Calculated properties

crystal & symmetry & case & theory & remark & result \\
\hline
TaVRu2 & #123 & on the lattice of ZrVRu2 & r²SCAN & without LO-TO splitting & highest-frequency Γ mode without LO–TO splitting 212 1/cm \\
Ac4N2O3 & C2/m & - & DSH & - & calculated energy gap 3.1 eV \\